{"compound": "amorphous HfO2 film surface with an areal OH density of 6.7/nm²", "system": "reaction O-[C4H12NSi]* + Hf(OiPr)4 → O-Hf(OiPr)3* + [C4H12NSi]OiPr (Hf(OiPr)4 = tetraisopropoxohafnium) at a full inhibitor layer of bis(dimethylamino)dimethylsilane (bound by SiMe2(NMe2)2 + H* → SiC4H12N* + C2H7N; 1.7 per nm²), less one molecule per cell,, 1.19 nm² cell", "method": "optB88-vdW//r2SCAN+rVV10", "remark": "not checked against measurements; one patch of a glass that a learned potential made", "transition-state energy (relative to the separated reactants) [eV]": -0.54, "reaction energy (from the separated reactants to the adsorbed products) [eV]": -1.49, "reaction energy (from the separated reactants to the separated products) [eV]": -0.22}